Computed values

When the reaction Rh(EtCp)(cod)* → Rh(cyclo[C(CHCH3)CHCHCHCH])(cod)* + H* on Rh(111) precovered with 7.6 O per nm² (1.57 nm² cell, cod: 1,5-cyclooctadiene) is calculated with RPBE//rev-vdW-DF2 (remark: the layer has a lower arrangement that the search missed; the layer rearranges into a higher form than its reference, and a lower one may exist; the search may have missed a lower arrangement of the layer; it binds differently on the clean surface), the energy of the transition state less that on the clean surface, both relative to the gas is 1.03 eV.
When SiH₃Cl(ads) → SiH₃(ads) + Cl(ads) over Cl-precovered (8.5 per nm²) Co/Si-terminated CoSi(100) (in-plane cell area 1.17 nm²) is calculated with optB88-vdW//rev-vdW-DF2 (remark: the same calculation in rev-vdW-DF2 missed its lab check on clean surfaces' barriers; the saddle has no imaginary mode on a rigid slab; the layer rearranges into a higher form than its reference, and a lower one may exist; it binds differently on the clean surface), the energy of the transition state less that on the clean surface, both relative to the gas is 4.42 eV.
We ran RPBE//rev-vdW-DF2 on the reaction (CH3)3CNH2* → CH3C(CH2)(CH3)NH2* + H* on Mo(110) precovered with 2.3 (EtCp) per nm² (1.75 nm² cell) (remark: the clean surface's cell may differ in width) and found that its energy of the transition state less that on the clean surface, both relative to the gas is 1.23 eV.
We ran rev-vdW-DF2 on the reaction H2* → 2 H* on Ir(111) precovered with 2.5 Me-amd per nm² (1.61 nm² cell, Me-amd: N,N'-dimethylacetamidinate) (remark: this method missed its lab check on clean surfaces' barriers; the saddle is mainly another motion than the bond's breaking; the clean surface's cell may differ in width; the clean surface's value is doubtful) and found that its energy of the transition state less that on the clean surface, both relative to the gas is 0.12 eV.
When the reaction MoH2Cp2* → MoHCp2* + H* on Si-terminated tetragonal MoSi2(112) precovered with 4.8 CH3 per nm² (1.65 nm² cell) is calculated with optB88-vdW//rev-vdW-DF2 (remark: the same calculation in rev-vdW-DF2 missed its lab check on clean surfaces' barriers; the surface itself rearranges; the layer rearranges into a higher form than its reference, and a lower one may exist; the clean surface was searched harder than the layer; it binds differently on the clean surface), the energy of the transition state less that on the clean surface, both relative to the gas is 1.36 eV.
We ran rev-vdW-DF2 on AlH₃(N(CH₃)₃)(a) → AlH₂(N(CH₃)₃)(a) + H(a) over Ru (0001) at an O precoverage of 9.8 per nm² (in-plane cell area 1.02 nm²) (remark: this method missed its lab check on clean surfaces' barriers; the layer rearranges into a higher form than its reference, and a lower one may exist) and found that its energy of the transition state less that on the clean surface, both relative to the gas is 1.00 eV.
We ran r2SCAN+rVV10//rev-vdW-DF2 on the reaction Ru(CO)4* → Ru(CO)3* + CO* on Ru/Si-terminated CsCl-type RuSi(110) precovered with 4.1 I per nm² (0.97 nm² cell) (remark: the same calculation in rev-vdW-DF2 missed its lab check on clean surfaces' barriers; the saddle has no imaginary mode on a rigid slab; the saddle is mainly another motion than the bond's breaking; the clean surface's value is doubtful) and found that its energy of the transition state less that on the clean surface, both relative to the gas is 1.09 eV.
When the reaction Ta(CH3)3Cl2* → Ta(CH2)(CH3)2Cl2* + H* on Si-terminated TaSi2(10-12) precovered with 6.5 I per nm² (1.53 nm² cell) is calculated with rev-vdW-DF2 (remark: this method missed its lab check on clean surfaces' barriers; the surface itself rearranges; the layer rearranges into a higher form than its reference, and a lower one may exist; the search may have missed a lower arrangement of the layer; it binds differently on the clean surface), the energy of the transition state less that on the clean surface, both relative to the gas is 2.53 eV.
We ran r2SCAN+rVV10//rev-vdW-DF2 on the reaction Ni(CH2CHCH2)(Cp)* → Ni(cyclo[CCHCHCHCH])(CH2CHCH2)* + H* on Ni/Si-terminated NiSi(111) precovered with 1.9 (Cp) per nm² (in-plane cell area 1.54 nm²) (remark: the same calculation in rev-vdW-DF2 missed its lab check on clean surfaces' barriers; the clean surface's cell may differ in width; it binds differently on the clean surface) and found that its energy of the transition state less that on the clean surface, both relative to the gas is 0.10 eV.
When the reaction AlH(CH3)2* → AlH(CH3)* + CH3* on Al/Rh-terminated RhAl(110) precovered with 3.0 CH2CHCH2 per nm² (1.01 nm² cell) is calculated with r2SCAN+rVV10//rev-vdW-DF2 (remark: the same calculation in rev-vdW-DF2 missed its lab check on clean surfaces' barriers; the saddle has no imaginary mode on a rigid slab; the clean surface's value is doubtful), the energy of the transition state less that on the clean surface, both relative to the gas is 0.78 eV.
We ran rev-vdW-DF2 on the reaction Ni(Me-amd)2* → Ni(Me-amd)* + Me-amd* on Al/Ni-terminated NiAl(110) precovered with 2.4 Me-amd per nm² (1.64 nm² cell, Me-amd: N,N'-dimethylacetamidinate) (remark: this method missed its lab check on clean surfaces' barriers; the barrier may be far too high, as the path may not begin at the reactant's lowest pose; the saddle has no imaginary mode on a rigid slab; it binds differently on the clean surface) and found that its energy of the transition state less that on the clean surface, both relative to the gas is 1.84 eV.
We ran r2SCAN+rVV10//rev-vdW-DF2 on the reaction Si2Cl6* → 2 SiCl3* on Si-terminated CoSi2(111) precovered with 0.7 iPr-dad per nm² (1.49 nm² cell, iPr-dad: 1,4-diisopropyl-1,4-diazabutadiene) (remark: the same calculation in rev-vdW-DF2 missed its lab check on clean surfaces' barriers; only an estimate, as no saddle converged; the clean surface's cell may differ in width; the clean surface's value is doubtful) and found that its energy of the transition state less that on the clean surface, both relative to the gas is -0.64 eV.
When TaI* dissociation to Ta* + I* on Al-precovered (17.2 nm⁻²) Al-terminated Al₃Ta(110) (in-plane cell area 1.4 nm²) is calculated with r2SCAN+rVV10//rev-vdW-DF2 (remark: the same calculation in rev-vdW-DF2 missed its lab check on clean surfaces' barriers; the barrier may be far too high, as the path may not begin at the reactant's lowest pose; the surface itself rearranges; only an estimate, as no saddle converged; the top lies below the separated reactants or products), the energy of the transition state less that on the clean surface, both relative to the gas is -0.23 eV.
We ran r2SCAN+rVV10//rev-vdW-DF2 on the SiH₄* → SiH₃* + H* elementary reaction on Si-terminated PtSi ((011) facet, axes b < a < c) with an F precoverage of 5.7 per nm² (in-plane cell area 1.58 nm²) (remark: the same calculation in rev-vdW-DF2 missed its lab check on clean surfaces' barriers; the layer has a lower arrangement that the search missed; the surface itself rearranges; counts from the reactant's rearranged layer; it binds differently on the clean surface) and found that its energy of the transition state less that on the clean surface, both relative to the gas is 0.15 eV.
We ran rev-vdW-DF2 on dissociation of adsorbed Ti(CH₃)Cl₃ into adsorbed TiCl₃ and CH₃ on the Si-terminated (111) surface of C54 TiSi₂ carrying 10.3 Cl atoms per nm² (in-plane cell area 1.36 nm²) (remark: this method missed its lab check on clean surfaces' barriers; the layer has a lower arrangement that the search missed; the surface itself rearranges; counts from the reactant's rearranged layer; may include a further rebuilding of the surface; it binds differently on the clean surface) and found that its energy of the transition state less that on the clean surface, both relative to the gas is 1.81 eV.
We ran rev-vdW-DF2 on MoOCl₄* dissociation into MoOCl₃* and Cl* on Si-terminated Mo₃Si(110) with 14.8 preadsorbed H atoms per nm² (in-plane cell area 1.35 nm²) (remark: this method missed its lab check on clean surfaces' barriers; the saddle has no imaginary mode on a rigid slab; the layer rearranges into a higher form than its reference, and a lower one may exist) and found that its energy of the transition state less that on the clean surface, both relative to the gas is 0.59 eV.